Calculated properties

crystal & system & functional & remark & result \\
\hline
low-density amorphous structure of InGaZnO$_4$ at 4.75 grams per cubic centimetre & O atom (bonded to 1 In and 2 Zn; 3.48 Å from the defect) at interstitial H (charge +1; as a hydroxyl; nearest metals In at 2.6 Å, In at 2.6 Å, In at 3.0 Å, Ga at 3.0 Å and Zn at 3.3 Å) & HSE06 on r²SCAN geometries & such values missed their lab check; a learned potential made the glass & electric quadrupole coupling constant C_Q of the O-17 nucleus -3.76 MHz \\
amorphous ternary oxide containing indium and gallium in a mole ratio of 1 to 5 & O atom (bonded to 1 In and 3 Ga; 2.78 Å from the defect) at an O vacancy (charge 0; the missing O was bonded to 1 In and 2 Ga; nearest metals In at 1.5 Å, Ga at 1.8 Å, Ga at 2.5 Å, Ga at 3.4 Å and Ga at 3.7 Å) & HSE06 on r²SCAN geometries & such values missed their lab check; a learned potential made the glass; the sign means little, as η is near 1 & electric quadrupole coupling constant C_Q of the O-17 nucleus 3.19 MHz \\
amorphous phase of In-Ga-Zn-O with 1:4:1 cation stoichiometry & O atom (bonded to 1 In and 3 Ga; 2.97 Å from the defect) at an O vacancy holding one H (charge +1; as H on metal; the missing O was bonded to 1 In and 2 Ga; nearest metals Ga at 1.9 Å, In at 2.5 Å, Ga at 2.9 Å, Ga at 2.9 Å and Ga at 3.3 Å) & r²SCAN & such values missed their lab check; a learned potential made the glass; the sign means little, as η is near 1 & electric quadrupole coupling constant C_Q of the O-17 nucleus 2.15 MHz; EFG asymmetry parameter η 0.91 \\
amorphous In-Ga-Zn oxide (In:Ga:Zn = 1:3:2) & O atom (bonded to 2 Ga and 1 Zn; 3.54 Å from the defect) at an O vacancy holding one H (charge +1; as H on metal; the missing O was bonded to 3 Ga; nearest metals Ga at 1.7 Å, Ga at 2.0 Å, Ga at 2.2 Å, Ga at 3.5 Å and Ga at 3.5 Å) & r²SCAN & such values missed their lab check; a learned potential made the glass; the sign means little, as η is near 1 & electric quadrupole coupling constant C_Q of the O-17 nucleus -4.57 MHz; EFG asymmetry parameter η 0.94 \\
amorphous phase of In-Ga-Zn-O with 5:1:6 cation stoichiometry & O atom (bonded to 2 In and 1 Zn at 1.93 to 2.19 Å), pristine structure from quench run 3 & LAK on r²SCAN geometries & such values missed their lab check; a learned potential made the glass & electric quadrupole coupling constant C_Q of the O-17 nucleus 3.91 MHz \\
amorphous phase of In-Ga-Zn-O with 1:3:6 cation stoichiometry & O atom (bonded to 2 Ga and 1 Zn at 1.77 to 1.91 Å), pristine structure from quench run 4 & r²SCAN with semicore states & such values missed their lab check; a learned potential made the glass & electric quadrupole coupling constant C_Q of the O-17 nucleus 4.88 MHz \\
amorphous phase of In-Ga-Zn-O with 2:2:1 cation stoichiometry & O atom (bonded to 2 In and 1 Zn; to 3 In and 1 Zn without the defect; 1.81 Å from the defect) at interstitial H (charge -1; as a hydroxyl; nearest metals In at 2.5 Å, Zn at 2.5 Å, In at 2.9 Å, Zn at 3.0 Å and In at 3.2 Å) & HSE06 on r²SCAN geometries & such values missed their lab check; a learned potential made the glass; metals trap two of the electrons, and in HSE06 such forms are almost never as stable as charge +1; includes a lasting rearrangement of the glass & electric quadrupole coupling constant C_Q of the O-17 nucleus -3.62 MHz \\
amorphous phase of In-Ga-Zn-O with 3:1:1 cation stoichiometry & O atom (bonded to 3 In and 1 Ga; 3.80 Å from the defect) at interstitial H (charge +1; as a hydroxyl; nearest metals In at 2.6 Å, Zn at 2.7 Å, In at 2.7 Å, Ga at 2.7 Å and In at 2.8 Å) & r²SCAN & such values missed their lab check; a learned potential made the glass & electric quadrupole coupling constant C_Q of the O-17 nucleus 2.81 MHz; EFG asymmetry parameter η 0.54 \\
amorphous phase of In-Ga-Zn-O with 2:1:1 cation stoichiometry & O atom (bonded to 1 In and 2 Ga; 3.85 Å from the defect) at an O vacancy holding two H (charge +2; as one H on metal and a hydroxyl; the missing O was bonded to 1 In, 1 Ga and 1 Zn; nearest metals Ga at 1.8 Å, Zn at 2.1 Å, In at 2.1 Å, Ga at 3.0 Å and Zn at 3.6 Å) & r²SCAN & such values missed their lab check; a learned potential made the glass; includes a lasting rearrangement of the glass & electric quadrupole coupling constant C_Q of the O-17 nucleus 4.43 MHz; EFG asymmetry parameter η 0.58 \\
amorphous phase of In-Ga-Zn-O with 1:2:1 cation stoichiometry & O atom (bonded to 2 Ga and 1 Zn; 3.06 Å from the defect) at an O vacancy (charge +2; the missing O was bonded to 2 In and 1 Ga; nearest metals In at 2.4 Å, Ga at 2.6 Å, Ga at 2.8 Å, In at 3.0 Å and Ga at 3.2 Å) & r²SCAN & such values missed their lab check; a learned potential made the glass & electric quadrupole coupling constant C_Q of the O-17 nucleus 5.27 MHz; EFG asymmetry parameter η 0.51 \\